Simulation summary

Compound & Space group & Theory & ΔH_f [eV/atom] \\
\hline
Zn2HfO4 & Imma, no. 74 & HSE & -2.35 \\